Simulation summary

* double perovskite HoNaCs2Cl6: r²SCAN+rVV10 B_0 25 GPa